Relaxed structures from a DFT study of the aqueous cleavage of the Ge-Ge bond of Ge(OGeH3)(GeH3)2-GeH3 (a cluster model of germanium under its native oxide) by OH⁻; 3 further explicit waters

They can include metastable forms and fragments. Learned potentials proposed many of the starting structures.

The reactants' complex (5 Ge, 19 H and 5 O atoms, charge -1, singlet), relaxed in B3LYP-D4 in a continuum of water:
29
pbc="F F F"
Ge 2.231 -1.933 -0.661
O 0.885 -0.775 -0.258
Ge -0.779 -1.252 0.381
Ge -1.822 -2.627 -1.355
Ge -0.44 -2.467 2.479
Ge -1.964 0.859 0.711
O 1.078 3.294 -0.944
O -0.663 4.622 0.459
O 0.565 1.105 -2.348
O 1.884 1.574 0.913
H 3.332 -1.044 -1.253
H 2.665 -2.617 0.647
H 1.682 -2.951 -1.675
H -1.247 -4.058 -1.367
H -1.588 -1.991 -2.74
H -3.342 -2.718 -1.102
H 0.506 -1.682 3.411
H 0.166 -3.862 2.223
H -1.798 -2.648 3.189
H -3.381 0.534 1.229
H -2.089 1.642 -0.609
H -1.254 1.744 1.755
H 1.8 3.84 -1.286
H 0.028 4.117 -0.097
H -1.045 3.947 1.04
H 0.664 0.412 -1.663
H 0.769 1.959 -1.855
H 1.546 0.725 0.557
H 1.613 2.25 0.218

The products' complex (5 Ge, 19 H and 5 O atoms, charge -1, singlet), relaxed in B3LYP-D4 in a continuum of water:
29
pbc="F F F"
Ge 2.49 -1.198 -0.503
O 0.924 -0.615 0.19
Ge -0.745 -0.627 -0.608
Ge -0.457 0.112 -2.934
Ge -1.53 -2.932 -0.315
Ge 1.783 2.704 0.74
O -1.707 0.507 0.321
O -1.878 2.892 -0.726
O -2.076 -0.126 2.795
O 0.623 -0.872 2.91
H 2.929 -0.205 -1.595
H 3.466 -1.218 0.683
H 2.272 -2.605 -1.092
H -1.836 0.27 -3.609
H 0.28 1.465 -3.016
H 0.352 -0.924 -3.746
H -0.542 -3.945 -0.935
H -2.907 -3.15 -0.98
H -1.67 -3.264 1.187
H 0.665 2.364 1.736
H 2.986 1.773 0.967
H 2.229 4.164 0.957
H 1.27 2.544 -0.7
H -1.797 1.966 -0.318
H -0.967 3.139 -0.937
H -2.659 -0.899 2.803
H -1.961 0.111 1.804
H -0.332 -0.642 2.981
H 0.796 -0.79 1.942

An intermediate (5 Ge, 19 H and 5 O atoms, charge -1, singlet), relaxed in B3LYP-D4 in a continuum of water:
29
pbc="F F F"
Ge -2.661 0.279 -1.554
O -0.953 -0.072 -1.016
Ge 0.161 1.071 -0.104
Ge 1.235 2.503 -1.764
Ge -1.057 1.992 1.812
Ge 0.472 -1.509 3.362
O 0.567 -1.186 -3.092
O -0.763 -2.583 0.188
O 1.47 -0.053 0.476
O 2.781 -1.525 -1.388
H -3.441 0.766 -0.322
H -2.591 1.359 -2.646
H -3.167 -1.067 -2.086
H 1.796 3.767 -1.087
H 2.381 1.733 -2.445
H 0.188 2.91 -2.816
H -1.944 3.158 1.337
H -0.037 2.517 2.839
H -1.935 0.905 2.455
H -0.977 -1.884 3.921
H 1.257 -2.556 4.283
H 0.679 -0.268 4.347
H 1.39 -1.37 -2.589
H -0.321 -2.33 1.025
H -0.849 -1.723 -0.281
H 1.181 -0.574 1.276
H 2.842 -2.434 -1.059
H -0.025 -0.802 -2.409
H 2.324 -1.022 -0.665
